## Li4TaNb3O12 (R3), (11-20) surface, ending in half a plane of O over half a plane of O and 2 O, from the bulk band edges
DFT-HSE06 results
ionization potential: 9.23 eV

## Ba$_2$OSe (No. 31), Ba vacancy defect (Vac$_\text{Ba}$), site 2a at 0 0.07 0
DFT-HSE06 results
ε(0/2+) − E$_v$: 0.41 eV
E$_c$ − ε(0/2+): 2.49 eV
ε(2-/0) − E$_v$: 0.92 eV
E$_c$ − ε(2-/0): 1.98 eV